r2SCAN+D3(BJ) gives BiSb₃S₂Se₄ (Pm) a mean distance from Bi to its 6 nearest neighbours of 2.885 Å and a mean distance from Sb to its 6 nearest neighbours of 2.866 Å.